When a surface Zn atom (bonded to 4 O; 1.3 Å below the adsorbate-free surface's top heavy atom; one of 4 alike) beside intact adsorbed SiF4 on hydroxylated wurtzite ZnO(0001) (5.6 bridging OH/nm²) (θ = 0.92 nm⁻²) is calculated with r2SCAN ΔSCF on r2SCAN+rVV10 geometries (remark: its lab check passed, but had no case like this; the slab has an unscreened polarization field; a bond of the surface opens), the final-state (screening) part of the Zn 2p3/2 shift (relative to the substrate's own line) is 0.20 eV.